DFT results

PBE+D3(BJ) predicts that the (10-10) surface of wurtzite AlAs (space group P63mc) (7.0 Å film) (remark: doubtful: it includes the strain energy of another functional's geometry) has a specific surface energy of 0.8 J m-2.
SevenNet-l3i5 (machine-learned potential) gives a (111)-oriented surface of Ti3Ag (space group Pm-3m) (11.7-Å-thick slab) a specific surface energy of 1.0 J m-2.
DFT (r2SCAN) gives the (110) surface of ZnO (space group P42/mnm) (5.9 Å film) a specific surface energy of 1.1 J m-2.
DFT (PBEsol) gives the (110) surface of Sc2GaAlN4 (space group P4/mmm) (10.8 Å film) a specific surface energy of 1.1 J m-2.
DFT (PBE) gives a (111)-oriented surface of bcc iron (space group Im-3m) (6.6-Å-thick slab) a specific surface energy of 2.8 J m-2. As measured, Fe (Im-3m) has a mean surface energy of 1.95 J/m².
DFT (LDA) predicts that a (100)-oriented surface of ordered Si0.5Ge0.5O2 (space group P21) (4.4-Å-thick slab) has a specific surface energy of 0.7 J m-2.
EAM (force field) gives a (11-20)-oriented surface of L11 PtPd (9.6-Å-thick slab) a specific surface energy of 2.2 J m-2.
DFT (PBEsol) predicts that a (101)-oriented surface of RuNi (space group P4/mmm) (8.5-Å-thick slab) (remark: doubtful: it includes the strain energy of another functional's geometry) has a specific surface energy of 2.4 J m-2.
DFT (PBEsol) predicts that the (110) surface of Cr2In (space group I4/mmm) (8.5 Å film) has a specific surface energy of 1.6 J m-2.
revPBE gives a (111)-oriented surface of Rh (metallic rhodium) (15.3-Å-thick slab) (remark: doubtful: it includes the strain energy of another functional's geometry) a specific surface energy of 1.8 J m-2.
DFT (LDA) predicts that the (010) surface of Sn2STe (space group Cm) (6.4 Å film) (remark: doubtful: it includes the strain energy of another functional's geometry) has a specific surface energy of 0.6 J m-2.
DFT (PBEsol) predicts that a (11-20)-oriented surface of ordered Ga0.5Al0.5As (space group P3m1) (8.0-Å-thick slab) has a specific surface energy of 0.7 J m-2.
MACE-MPA-0 (machine-learned potential) gives a (11-20)-oriented surface of ZrTiNbN3 (space group P3m1) (4.6-Å-thick slab) a specific surface energy of 2.4 J m-2.
PET-OMAD-S (machine-learned potential) gives a (100)-oriented surface of ordered In0.4Ga0.6P (space group Imm2) (4.0-Å-thick slab) a specific surface energy of 0.6 J m-2.
DFT (PBEsol) predicts that a (11-20)-oriented surface of ZrMoN2 (space group P-6m2) (4.4-Å-thick slab) has a specific surface energy of 2.5 J m-2.
DFT (PBEsol) gives a (100)-oriented surface of ordered CrAs0.5Sb0.5 (space group Pmn21) (7.3-Å-thick slab) a specific surface energy of 1.3 J m-2.